When W2Ti2CuAl3 (space group P4mm) is calculated with PET-MAD-S 1.6 (machine-learned potential), the volume per atom is 15.1 Å3/atom.

When CsRbTe2 (space group Pmc21) (-1% biaxial strain in the (001) plane) is calculated with DFT (r2SCAN), the volume per atom is 42.9 Å3/atom.

When Sc5SbAs4 (space group Immm) is calculated with hybrid DFT (HSE06), the volume per atom is 21.4 Å3/atom.

We ran r2SCAN+D3(BJ)-ATM on BiInCsH (space group P3m1) and found that its volume per atom is 33.0 Å3/atom.

We ran DFT (r2SCAN) on ZrHf<sub>3</sub>CN<sub>3</sub> (space group P4/mmm) and found that its volume per atom is 12.0 Å3/atom.

When AlGaAu<sub>2</sub>Ca (space group I-4m2) is calculated with DFT (r2SCAN), the volume per atom is 20.3 Å3/atom.

We ran MS-B86bl on SbTeSe (space group C2/m) and found that its volume per atom is 31.9 Å3/atom.

When Mg3Ca (space group I4/mmm) is calculated with hybrid DFT (HSE06), the volume per atom is 27.4 Å3/atom.